When the gas-phase reaction Rh(iPr-amd)(cod) + NH3 → Rh(NH2)(cod) + HiPr-amd (cod: 1,5-cyclooctadiene, iPr-amd: N,N'-diisopropylacetamidinato) is calculated with ωB97M(2)//PBE0-D3(BJ) (remark: not checked against measurements; the saddle lies below the separated products; the barrier from the reactants' complex may be much higher), the activation enthalpy at 298 K (one step, from separated reactants) is 12.7 kJ/mol.

We ran DD-r2SCAN on an iron atom occupying a gallium lattice site (Fe(Ga)) in beta-gallium oxide (in its lowest form at each charge) (remark: the supercell may bias an open shell's anisotropy; not checked against measurements) and found that its lowest principal value of the elastic dipole (positive if it expands the crystal) (charge 0) is 2.1 eV, its middle principal value of the elastic dipole (positive if it expands the crystal) (charge 0) is 2.5 eV and its highest principal value of the elastic dipole (positive if it expands the crystal) (charge 0) is 2.5 eV.

We ran CCSD(T)//ωB97X-D3(BJ) on dissociative ionization of gas-phase AlCl2(NH2) by electron impact to give AlCl(NH2)⁺ + Cl + 2e⁻ (remark: not checked against measurements) and found that its thermochemical threshold energy at 0 K is 12.40 eV.

When the band of the symmetric Si-C stretch of CH3 bonded to Si (one mode per cell) at the reacting site after the step SiMe3(NMe2) → SiMe3* + NMe2* on bare monoclinic HfO2(-111) (1.3 nm² cell) is calculated with rev-vdW-DF2 (remark: such values missed their lab check in r2SCAN+rVV10; the product may have lower forms), the harmonic wavenumber is 605 cm-1.

When an isolated pair of neutral Cs and Hg atoms (lowest electronic state found, relative to the separate atoms) is calculated with scalar-relativistic Hartree-Fock (remark: not checked against measurements), the interaction energy (2.6 Å apart) is 2.550 eV, the interaction energy (2.8 Å apart) is 1.601 eV, the interaction energy (3 Å apart) is 1.007 eV, the interaction energy (3.25 Å apart) is 0.566 eV, the interaction energy (3.5 Å apart) is 0.322 eV and the interaction energy (3.75 Å apart) is 0.188 eV.

When the Be–Zr pair (neutral atoms, isolated) (lowest electronic state found, classical scattering by the repulsive part of the potential, by centre-of-mass energy) is calculated with scalar-relativistic ωB97M-V (remark: not checked against measurements), the momentum-transfer cross section (at 100 eV) is 2.26 Å², the momentum-transfer cross section (at 300 eV) is 1.21 Å², the momentum-transfer cross section (at 1000 eV) is 0.526 Å² and the momentum-transfer cross section (at 3000 eV) is 0.208 Å².

When the reaction O-Hf(NEtMe)3* + H2Se → O-Hf(NEtMe)2(SeH)* + HNEtMe (co-reactant's ligand exchange; following O-H* + Hf(NEtMe)4 → O-Hf(NEtMe)3* + HNEtMe; the grafted Hf is bonded to one O and one OH of the surface) on α-cristobalite SiO2(101) with 4.9 single silanols per nm² (1.63 nm² cell) is calculated with transition-state theory on rev-vdW-DF2//r2SCAN+rVV10 (remark: r2SCAN+rVV10 missed its lab check on barriers; a lower path may exist), the log10 of the rate constant of crossing the barrier in s⁻¹ (from the adsorbed state, 300 °C) is 7.2 and the log10 of the rate constant of crossing the barrier in s⁻¹ (from the adsorbed state, 400 °C) is 8.0.

We ran HISS + transition-state theory with r2SCAN prefactors on hydrogen interstitial (H_i) in a-In-Ga-Zn-O with In:Ga:Zn = 1:1:2 (162-atom sample no. 1) (remark: a learned potential made the glass; the activation energy is too high, to judge by measurements) and found that its log10 of the defect's diffusivity in cm²/s (charge +1, at 100 °C) is -18.2, its log10 of the defect's diffusivity in cm²/s (charge +1, at 200 °C) is -14.6, its log10 of the defect's diffusivity in cm²/s (charge +1, at 300 °C) is -12.4 and its log10 of the defect's diffusivity in cm²/s (charge +1, at 400 °C) is -10.8.

When an O atom (bonded to 3 In and 1 Ga; to 2 In, 1 Ga and 1 Zn without the defect; 3.10 Å from the defect) at an O vacancy holding one H (charge -1; as H on metal; the missing O was bonded to 1 In and 3 Zn; nearest metals Ga at 1.5 Å, In at 1.8 Å, Zn at 2.5 Å, Zn at 2.6 Å and Zn at 3.3 Å) in non-crystalline In–Ga–Zn oxide with [In]:[Ga]:[Zn] = 1:1:4 is calculated with r2SCAN meta-GGA (remark: such values missed their lab check; a learned potential made the glass; metals trap two of the electrons, and in HSE06 such forms are almost never as stable as charge +1), the quadrupole coupling C_Q of ¹⁷O is -3.78 MHz and the field-gradient asymmetry η is 0.87.

We ran DD-PBE0 + transition-state theory with r2SCAN prefactors on hydrogen interstitial (H_i) in a-In-Ga-Zn-O with In:Ga:Zn = 1:3:2 (mean over sites) (remark: a learned potential made the glass; not checked against measurements; in r2SCAN it would probably ionise first at some sites) and found that its log10 of the lowest-barrier hop's rate per second (charge -1, H moves among the metals, at 100 °C) is 2.1, its log10 of the lowest-barrier hop's rate per second (charge -1, H moves among the metals, at 250 °C) is 5.1 and its log10 of the lowest-barrier hop's rate per second (charge -1, H moves among the metals, at 400 °C) is 6.7.

When the gas-phase dissociative ionization e⁻ + AlMe(NMe3) → AlMe + NMe3⁺ + 2 e⁻ is calculated with CCSD(T)//ωB97X-D3(BJ) (remark: not checked against measurements), the thermochemical threshold energy at 0 K is 8.41 eV.

When the MnI2 + I⁺ + 2e⁻ channel in the electron ionization of gas-phase MnI3 is calculated with PBE0-D3(BJ)//ωB97X-D3(BJ) (remark: not checked against measurements; includes a large, rough spin-orbit shift), the thermochemical threshold energy at 0 K is 11.29 eV.

We ran DFT-LDA on rutile TiO2 with 4 Sn for Ti in 8 formula units (one quasi-random cell, stress-free) (remark: not checked against measurements) and found that its energy relative to 0.5 rutile TiO2 + 0.5 rutile SnO2 is 91.5 meV per formula unit.

When Hf0.5Zr0.5O2 in the tetragonal P42/nmc phase with 6.25% aluminum and 6.25% tantalum substitution on the cation sublattice (clamped to the polar phase's (001) plane at -2% biaxial strain, in its own lowest orientation, one quasi-random Hf14Zr14Al2Ta2O64 cell) is calculated with r2SCAN+rVV10 (remark: the tetragonal cell is distorted, and is tetragonal only on average), the mean Bader charge of Al is 2.59 e, the mean Bader charge of Hf is 2.73 e, the mean Bader charge of Zr is 2.69 e, the mean Bader charge of Ta is 3.03 e and the mean Bader charge of O is -1.36 e.

When the gas-phase reaction SiF2(CH3)2 → SiF(CH2)(CH3) + HF is calculated with optB88-vdW//PBE0-D3(BJ) (remark: the same calculation in ωB97M-V missed its lab check on main-group barriers; the saddle lies below the separated products), the activation enthalpy at 298 K (one step) is 346.0 kJ/mol.

We ran HSE06 hybrid DFT on V_O with 2 added H near the a-Al2O3/a-In3GaZn2O8 interface (6.7 Å into the amorphous In3GaZn2O8 from interface 2) (remark: one site in one model; one charge is only metastable; the glass itself may hold the carrier; the passivant doesn't stay bonded at the defect; the defect moves or rebonds away from this site; an unsure charge correction; this method missed its lab check) and found that its transition level above valence band of amorphous In3GaZn2O8 (+4/+2) is 2.41 eV.